First-principles data

Formula & System & Method & Remark & Result \\
\hline
Al(111) (clean surface) & surface Al atom (bonded to 8 Al, and to F of the adsorbate; 0.2 Å above the adsorbate-free surface's top heavy atom; one of 2 alike) beside the adsorbed product of the step MoF6 → MoF5* + F*, coverage 0.91 per nm² & r²SCAN ΔSCF on r²SCAN+rVV10 geometries & its lab check passed, but had no case like this; the product may have lower forms & core-level Al 2p3/2 binding energy (from the Fermi level, calibrated to one measured line) 73.18 eV; core-level Al 2p3/2 binding-energy shift (relative to the substrate's own line) 0.53 eV; initial-state part of the Al 2p3/2 shift (relative to the substrate's own line) 0.42 eV; final-state (screening) part of the Al 2p3/2 shift (relative to the substrate's own line) 0.11 eV \\
am-Al$_{2}$O$_{3}$ with a surface OH concentration of 7.2 per nm² & surface Al atom (bonded to 2 O, and to 2 F of the adsorbate; 0.5 Å below the adsorbate-free surface's top heavy atom) beside reacted F2 (split into 2 × F (on Al)), coverage 0.90 per nm² & HSE06 ΔSCF on r²SCAN+rVV10 geometries & its lab check passed, but had no case like this; one small patch, and a learned potential made the glass; the surface is metastable, as it has a lower form; its calibration, in a metal, may not carry over; other products may be lower & core-level Al 2p3/2 binding energy (from the vacuum level of the adsorbate-free surface, calibrated to one measured line) 80.12 eV \\
clean NiAl(110) & surface Al atom (bonded to 6 Ni and 2 Al, and to N of the adsorbate; 0.2 Å above the adsorbate-free surface's top heavy atom; one of 2 alike) beside intact adsorbed SiH(NMe2)3, coverage 1.08 per nm² & RPBE ΔSCF on r²SCAN+rVV10 geometries & its lab check passed, but had no case like this; its calibration, in a metal, may not carry over; at best metastable, as a reacted form is lower & core-level Al 2p3/2 binding energy (from the Fermi level, calibrated to one measured line) 72.73 eV \\
clean RuAl(110) & surface Al atom (bonded to 6 Ru and Al, and to N of the adsorbate; level with the adsorbate-free surface's top heavy atom) beside reacted NF3 (split into N (on Al and Ru) and 3 × F (on Al and Ru)), coverage 1.00 per nm² & PBEsol ΔSCF on r²SCAN+rVV10 geometries & its lab check passed, but had no case like this; its calibration, in a metal, may not carry over; other products may be lower & core-level Al 2p3/2 binding energy (from the Fermi level, calibrated to one measured line) 72.28 eV \\
AlN(0001) with a 3:4 ratio of adsorbed F to top-layer Al & surface Al atom (bonded to F and 3 N; 1.7 Å below the adsorbate-free surface's top heavy atom; one of 4 alike) beside reacted SiCl4 (split into Cl3Si (on F) and Cl (on Al)), coverage 1.00 per nm² & HSE06 ΔSCF on r²SCAN+rVV10 geometries & its lab check passed, but had no case like this; the slab has an unscreened polarization field; the slab's own field lowers the top's lines by roughly 0.55 eV against the substrate's; its calibration, in a metal, may not carry over; other products may be lower & core-level Al 2p3/2 binding energy (from the vacuum level of the adsorbate-free surface, calibrated to one measured line) 79.73 eV \\